We ran PBEsol on trigonal Ti6CN2 (P-31m, no. 162) and found that its density is 4.898 g/cm³, its mean distance to the nearest neighbour is 2.075 Å, its lattice constant a is 5.173 Å, its lattice constant c is 4.787 Å and its mean distance from Ti to its 3 nearest neighbours is 2.079 Å.

We ran PBEsol on orthorhombic cesium barium strontium antimonide Cs2BaSrSb2 (Pccm, no. 49) (1/1 superlattice) and found that its energy of formation is -0.79 eV per atom.

When an atomically thin sheet of ordered AgBr0.5I0.5 (2L, θ = 180°, I atop Ag) is calculated with r²SCAN+D3(BJ), the lattice constant a is 4.387 Å, the mean distance to the nearest neighbour is 2.774 Å, the height between the outermost atoms is 11.15 Å and the spacing of the two layers' centres is 7.094 Å.

We ran PBEsol on monoclinic gold manganese sulfide AuMnS2 (P2/c, no. 13) and found that its density of states within about 0.4 eV of the Fermi level is 0.455 states/eV per atom, its spin polarisation near the Fermi level is -54.03 % and its largest spin moment on one atom is 1.970 μB.

We ran r²SCAN on monoclinic Cd3S2Se (Cc, no. 9) and found that its median energy of the optical transitions is 5.837 eV.

We ran r²SCAN on rhombohedral ordered Cd0.75Mg0.25Se (R3m, no. 160) and found that its volume is 28.2 Å³ per atom.

When trigonal intermetallic NbMo2 (P-3m1, no. 164) is calculated with HSE06, the energy of formation is -0.09 eV per atom.

When orthorhombic calcium gallium tin germanide Ca2Ga4SnGe (Cmmm, no. 65) is calculated with vdW-DF2, the density of states within about 0.4 eV of the Fermi level is 0.559 states/eV per atom.

We ran PBEsol+SOC on hexagonal intermetallic Co4PtNi (P6/mmm, no. 191) and found that its net moment is 1.32 μB per atom.

When tetragonal sodium strontium calcium antimonide Na2SrCaSb2 (P-4m2, no. 115) (3/3 superlattice) is calculated with r²SCAN, the energy of formation is -0.96 eV per atom.

When NbCrB3 (C2/m) (2 + 2 superlattice) is calculated with r²SCAN, the density of states within about 0.4 eV of the Fermi level is 0.325 states/eV per atom, the spin polarisation near the Fermi level is 20.53 % and the largest spin moment on one atom is 2.147 μB.

When BaAuP (I-4m2) is calculated with r²SCAN+SOC, the density of states within about 0.4 eV of the Fermi level is 0.221 states/eV per atom.